Bi on Ni's site in amorphous Ni50Ta50 (mean over sites) was studied in r2SCAN (remark: not checked against measurements; a learned potential made the glass; only 2 sites gave a value; sites were chosen for an easy hop of the host's atom), where its binding energy to a neighbouring Ni vacancy (positive if they attract) equals 0.67 eV.